amorphous HfO2 with 6.7 OH per nm², N atom (in C8H25HfN4; bonded to H, 2 C and Hf; donating an H bond to O) of reacted Hf(NMe2)4 (turned into C8H25HfN4 (with H from the slab, on Hf and O)), coverage 0.84 per nm² / r²SCAN ΔSCF on r²SCAN+rVV10 geometries (remark: its lab check passed, but had no case like this; one small patch, and a learned potential made the glass; other products may be lower) / E$_B$(N 1s) (adsorbate-free surface E$_{vac}$ = 0, calibrated to one experimental line) 404.40 eV
bare CoSi$_2$(111) slab whose topmost trilayer is Si–Co–Si, N atom (bonded to 2 C and Hf) of intact adsorbed Hf(NEtMe)4, at a coverage of 0.91/nm² / r²SCAN ΔSCF on r²SCAN+rVV10 geometries (remark: its lab check passed, but had no case like this; the hole is probably overscreened in this small cell) / E$_B$(N 1s) (E$_F$ = 0, calibrated to one experimental line) 398.07 eV
a-Si$_3$N$_4$ with 4.3 NH$_2$/nm² and 4.3 NH/nm², N atom (bonded to 2 H and N, and to Si of the surface; donating an H bond to N) of intact adsorbed N2H4, at a coverage of 0.86/nm² / r²SCAN ΔSCF on r²SCAN+rVV10 geometries (remark: its lab check passed, but had no case like this; one small patch, and a learned potential made the glass; the surface is metastable, as it has a lower form) / E$_B$(N 1s) (adsorbate-free surface E$_{vac}$ = 0, calibrated to one experimental line) 404.92 eV / E$_B$(N 1s) − E$_B$(substrate N 1s) 3.90 eV / N 1s BE shift from the substrate line (initial-state part only) 3.03 eV / final-state contribution to the N 1s core-level shift relative to the substrate peak 0.87 eV
bare (100) face of TiN, N atom (in C9H24HfN3; bonded to 2 C and Hf, and to Ti of the surface; one of 2 alike) of the adsorbed product of the step Hf(NEtMe)4 → Hf(NEtMe)3* + NEtMe*, at a coverage of 0.86/nm² / r²SCAN ΔSCF on r²SCAN+rVV10 geometries (remark: its lab check passed, but had no case like this; the product may have lower forms; the hole is probably overscreened in this small cell) / E$_B$(N 1s) (E$_F$ = 0, calibrated to one experimental line) 399.38 eV / E$_B$(N 1s) − E$_B$(substrate N 1s) 2.16 eV / final-state contribution to the N 1s core-level shift relative to the substrate peak 1.15 eV
(110) surface of molybdenum with a 2×1 superstructure of oxygen in threefold hollows at half-monolayer coverage, N atom (in C2H6N; bonded to 2 C, and to 2 Mo of the surface) of reacted Ta(NMe2)5 (split into C8H24N4Ta (on Mo and O) and C2H6N (on Mo)), at a coverage of 0.89/nm² / PBEsol ΔSCF on r²SCAN+rVV10 geometries (remark: its lab check passed, but had no case like this; other products may be lower) / E$_B$(N 1s) (E$_F$ = 0, calibrated to one experimental line) 398.58 eV
Ru(0001) slab with an ordered (2×2) overlayer of O adatoms in threefold hcp positions (¼ monolayer), N atom (bonded to 2 C and Hf, and to Ru of the surface) of intact adsorbed HfCp(NMe2)3, at a coverage of 0.99/nm² / r²SCAN ΔSCF on r²SCAN+rVV10 geometries (remark: its lab check passed, but had no case like this) / E$_B$(N 1s) (E$_F$ = 0, calibrated to one experimental line) 398.02 eV
hydroxylated α-cristobalite SiO$_2$(101) (single silanols, 4.9 OH/nm²), N atom (in H3N2Ru; bonded to 2 H, N and Ru) of the adsorbed product of the step O-Ru(C5H5)* + N2H4 → O-Ru(NHNH2)* + CpH (earlier: RuCp2 binds at O-H and loses Cp as CpH), at a coverage of 0.61/nm² / HSE06 ΔSCF on r²SCAN+rVV10 geometries (remark: its lab check passed, but had no case like this; the product may have lower forms) / E$_B$(N 1s) (adsorbate-free surface E$_{vac}$ = 0, calibrated to one experimental line) 407.42 eV
bare NiAl(110), N atom (bonded to 2 Ni and 3 Al of the surface) of adsorbed atomic N, coverage 1.08 per nm² / r²SCAN ΔSCF on r²SCAN+rVV10 geometries (remark: its lab check passed, but had no case like this; a bond of the surface opens) / E$_B$(N 1s) (E$_F$ = 0, calibrated to one experimental line) 396.66 eV
a-Al$_2$O$_3$ with OH coverage of 7.2 nm⁻², N atom (in C12H31N4W; bonded to C and W; one of 2 alike) of reacted W(NtBu)2(NMe2)2 (turned into C12H31N4W (with H from the slab, on O)), at a coverage of 0.45/nm² / PBEsol ΔSCF on r²SCAN+rVV10 geometries (remark: its lab check passed, but had no case like this; one small patch, and a learned potential made the glass; the surface is metastable, as it has a lower form; other products may be lower) / E$_B$(N 1s) (adsorbate-free surface E$_{vac}$ = 0, calibrated to one experimental line) 402.76 eV
a-InGaZnO$_4$ with OH coverage of 6.9 nm⁻², N atom (bonded to 2 C and Ta, and to Ga of the surface) of intact adsorbed Ta(NMe2)5, at a coverage of 0.86/nm² / PBEsol ΔSCF on r²SCAN+rVV10 geometries (remark: its lab check passed, but had no case like this; one small patch, and a learned potential made the glass; the surface is metastable, as it has a lower form; at best metastable, as a reacted form is lower) / E$_B$(N 1s) (adsorbate-free surface E$_{vac}$ = 0, calibrated to one experimental line) 403.07 eV
AlN(0001), with NH2 on three in four of the top Al atoms and NH3 on the rest, surface N atom (bonded to 3 H and Al; donating 2 H bonds to N, donating an H bond to O; 0.1 Å below the adsorbate-free surface's top heavy atom) beside reacted hexafluoroacetylacetone (enol) (split into C5HF6O2 (with no bond to the surface) and H (on N)), coverage 1.00 per nm² / HSE06 ΔSCF on r²SCAN+rVV10 geometries (remark: its lab check passed, but had no case like this; the slab has an unscreened polarization field; the slab's own field lowers the top's lines by roughly 0.55 eV against the substrate's; other products may be lower) / E$_B$(N 1s) (adsorbate-free surface E$_{vac}$ = 0, calibrated to one experimental line) 403.08 eV / E$_B$(N 1s) − E$_B$(substrate N 1s) 2.32 eV